compound	space group	system	theory	result
Ca2RuH6	Fm-3m, no. 225	(111) face, 8.2 Å slab	r2SCAN	ionization potential (IP) 4.06 eV
KNaEuNbO5	P4/nmm	-	PBEsol	E_form -2.58 eV/atom